First-principles data

| Formula | Symmetry | System | Method | Remark | Result | lab value |
|---|---|---|---|---|---|---|
| Ba3TaSn2O9 | P4/mmm | - | r2SCAN+D3(BJ) | - | average DOS within approximately ±0.4 eV of the Fermi level 0.115 states/eV per atom | - |
| Ga<sub>2</sub>SeS | - | two-dimensional crystal | r2SCAN meta-GGA | - | ionization energy 6.22 eV | - |
| HgSb<sub>2</sub> | I4<sub>1</sub>/amd | (1 1 0)-oriented surface, d<sub>slab</sub> = 6.2 Å | HSE12s | - | computed band gap 0.00 eV | - |
| ScIn<sub>2</sub>S<sub>4</sub> | Imma | Al incorporated on the In sublattice (Al<sub>In</sub>) (4-fold site), substituted fraction x = 1/8 | BEEF-vdW | - | average DOS within approximately ±0.4 eV of the Fermi level 0.326 states/eV per atom | - |
| SrPtAl6 | P4/mmm | Pd substituting for Pt, 1 in 4 | DFT-LDA | doubtful: it includes the strain energy of another functional's geometry | substitution energy E<sub>sub</sub> 0.73 eV | - |
| Ge2NdRu2(100) surface | I4/mmm | d_slab = 6.3 Å | TASK | - | electron work function 3.79 eV | - |
| Mg3Y3CuZn2 | P-62m | (10-10) surface, 12.8 Å film | AM05 | - | average DOS within approximately ±0.2 eV of the Fermi level 1.071 states/eV per atom | - |
| Ba<sub>4</sub>BiI<sub>5</sub> | Immm | (1 0 0)-oriented surface, d<sub>slab</sub> = 7.7 Å | r2SCAN meta-GGA | - | γ<sub>surf</sub> 0.41 J/m^2 | - |
| Mg<sub>2</sub>Cd<sub>3</sub>S<sub>5</sub> | R-3m | (11-20)-oriented surface, d<sub>slab</sub> = 7.5 Å | r2SCAN meta-GGA | - | mean NN distance 2.500 Å; film thickness (nucleus to nucleus) 5.958 Å; shortest interatomic distance 2.421 Å | - |
| Hf<sub>8</sub>C<sub>3</sub>N<sub>2</sub> | C2/m | B incorporated on the C sublattice (B<sub>C</sub>) (site 2 of 2), substituted fraction x = 1/6 | PET-OMat-S (machine-learned potential) | - | substitution energy E<sub>sub</sub> 1.07 eV | - |
| Y<sub>4</sub>CoPd | C2/c | - | r2SCAN+rVV10 | - | atomic volume 24.7 Å³/atom | - |
| Co<sub>2</sub>Cu<sub>5</sub> | Immm | (1 0 0)-oriented surface, d<sub>slab</sub> = 3.7 Å | DFT-LDA | - | electron work function 4.49 eV | - |
| NiAlNO | P4/nmm | (1 0 1)-oriented surface, d<sub>slab</sub> = 15.6 Å | GAM | - | average DOS within approximately ±0.2 eV of the Fermi level 0.324 states/eV per atom | - |
| Pd2B | Pnnm | (110) surface, 10.4 Å film | HSE06 hybrid DFT | - | average DOS within approximately ±0.2 eV of the Fermi level 0.218 states/eV per atom | - |
| Y<sub>2</sub>PtAs<sub>2</sub> | P6<sub>3</sub>mc | - | r2SCAN-L | - | average DOS within approximately ±0.2 eV of the Fermi level 0.091 states/eV per atom | - |
| BaGaSbF | P4/nmm | (1 0 1)-oriented surface, d<sub>slab</sub> = 8.3 Å | r2SCAN meta-GGA | - | γ<sub>surf</sub> 0.33 J/m^2 | - |
| Sc2Pt4AlGe | Amm2 | (010) surface, 7.0 Å film | DFT (PBEsol) | - | average DOS within approximately ±0.2 eV of the Fermi level 0.456 states/eV per atom | - |
| Zr<sub>3</sub>CoNi<sub>2</sub>Al<sub>3</sub> | P-62m | (10-10)-oriented surface, d<sub>slab</sub> = 17.6 Å | r2SCAN meta-GGA | - | γ<sub>surf</sub> 2.22 J/m^2 | - |
| TiIr | Cmcm | (010) surface, 12.2 Å film | r2SCAN meta-GGA | - | electron work function 4.45 eV | - |
| HfVBr<sub>6</sub> | P-31m | - | vdW-DF-C09 | doubtful: the moment doesn't fit the electron count, so bands are partly filled on this k-mesh | computed occupied-unoccupied gap 0.000 eV | - |
| CsRbTe | P4/nmm | neutral Rb-on-Cs antisite, 24-atom cell, from the pure elements | LAK | doubtful: it includes the strain energy of another functional's geometry | formation enthalpy 0.05 eV | - |
| hexagonal Ga<sub>2</sub>S<sub>3</sub> | - | - | r2SCAN+D3(BJ) | - | formation enthalpy -0.89 eV atom⁻¹ | Ga2S3 (Cc): formation enthalpy -516.3 kJ/mol (298 K) |
| WPt<sub>5</sub> | R32 | (10-10)-oriented surface, d<sub>slab</sub> = 6.9 Å | r2SCAN meta-GGA | - | γ<sub>surf</sub> 2.20 J/m^2 | - |
| GeS<sub>2</sub> | Fdd2 | C incorporated on the Ge sublattice (C<sub>Ge</sub>) (site 2 of 2), substituted fraction x = 1/12 | r2SCANh | - | computed largest energy gap near the Fermi level 3.263 eV; computed occupied-unoccupied gap 3.263 eV | undoped GeS2 (amorphous, glass): optical gap 3.2 eV (approximate) |
| FrPbSb | C2/m | - | DFT (PBEsol) | - | atomic volume 42.0 Å³/atom | - |
| BaIrPdIn2 | P4/nmm | (100) surface, 7.0 Å film | HSE06 hybrid DFT | - | computed band gap 0.00 eV | - |
| Sc2Pd | Fd-3m | Lu substituting for Sc (14-fold site), 1 in 16 | DFT-LDA | doubtful: it includes the strain energy of another functional's geometry | substitution energy E<sub>sub</sub> 0.04 eV | - |
| Ga<sub>3</sub>Al<sub>3</sub>As<sub>4</sub>Sb<sub>2</sub> | Pmm2 | neutral Ga self-interstitial (Ga<sub>i</sub>), 24-atom simulation cell, with respect to the elemental phases | HSE06 hybrid DFT | doubtful: it includes the strain energy of another functional's geometry | formation enthalpy 2.59 eV | - |
| GaP | P4<sub>2</sub>/mnm | (0 0 1)-oriented surface, d<sub>slab</sub> = 5.8 Å | PBEsol+D3 | doubtful: it includes the strain energy of another functional's geometry | γ<sub>surf</sub> 1.03 J/m^2 | GaP (F-43m): surface energy 0.94 J/m² ((110) face, fracture energy, fracture experiments) |
| CrFe2AlC | P4/mmm | Mn substituting for Fe, 1 in 12 | HSE12 | - | average DOS within approximately ±0.4 eV of the Fermi level 0.224 states/eV per atom; DOS spin polarization near E<sub>F</sub> -12.55 %; net μ<sub>spin</sub> per cell 44.66 μ_B; largest local spin magnetic moment μ<sub>spin</sub> 3.349 μ_B | - |
| InAl<sub>4</sub>As<sub>2</sub>Sb<sub>3</sub> | Cm | (0 1 0)-oriented surface, d<sub>slab</sub> = 6.4 Å | DFT (PBEsol) | - | electron affinity 4.96 eV | - |
| Ru<sub>4</sub>GeSi<sub>3</sub> | P4/mmm | As incorporated on the Ge sublattice (As<sub>Ge</sub>), substituted fraction x = 1/4 | HISS | - | average DOS within approximately ±0.4 eV of the Fermi level 0.115 states/eV per atom | - |